Crystal  Symmetry  Method  Result
SmPdSn  Pnma  r2SCAN, harmonic  r²SCAN average force constant of tin 126 N/m
Hg$_2$GeO$_4$  Fddd  r²SCAN  electron band mass 0.42 m₀
aluminum monotelluride (AlTe)  P6$_3$/mmc  vdW-DF3-opt2  calculated minimum direct band gap 1.56 eV
CuC$_4$N$_3$  Ima2  DD-r2SCANH with spin-orbit coupling  calculated bandgap 4.96 eV